Formula, Space group, Case, Functional, Remark, Result
δ-MoN, "P6₃mc, No. 186", "La_Mo center (site 1 of 2), 1-in-16 replacement", r2SCAN+SOC, -, substitution energy 2.0 eV
Sr₃Ga₄, "Immm, No. 71", -, PBEsol, -, atomic volume 28 A^3/atom
Ta₂C, "Pnma, No. 62", -, LAK, -, density of states N(E) averaged over approximately EF ± 0.4 eV 0.208 states/eV per atom
Ir₃InAl₂, "P4/mmm, No. 123", -, HSE06, -, density of states N(E) averaged over approximately EF ± 0.4 eV 0.198 states/eV per atom
La₆IrRhO₁₄, "C2/m, No. 12", -, PBEsol, doubtful, average distance from Ir to its 6 nearest neighbors 1.955 Å; average distance from Rh to its 6 nearest neighbors 1.996 Å
Pr₂Ni₂ON₃, "Fmmm, No. 69", -, PBEsol, -, atomic volume 11 A^3/atom
Sc₅Ru₄Ga, "P4/mmm, No. 123", "(101) facet, d_slab = 9.4 Å", HSE06, -, calculated band gap 0.0 eV
Ca₂ZnGa₄Al₃, "C222, No. 21", -, SG4, -, density of states N(E) averaged over approximately EF ± 0.4 eV 0.238 states/eV per atom
MnRhTe, "F-43m, No. 216", "(110) facet, d_slab = 6.4 Å", HSE06, -, total magnetic moment per atom 1.4 μB/atom
Pd₁₂In₃Sb, "P4/mmm, No. 123", "neutral Sb_In center (site 1 of 2), 32-atom simulation cell, with respect to the elemental phases", MACE-MPA-0 (machine-learned potential), -, defect formation energy -0.1 eV
Ca2GaAl2, C2/m, "(010) surface, 8.9 Å film", r2SCAN+SOC, -, vacuum work function 3.5 eV
NbVMo₈Si₆, "C2, No. 5", "neutral Nb_Mo center, 32-site supercell", PBEsol, -, density of states N(E) averaged over approximately EF ± 0.4 eV 0.613 states/eV per atom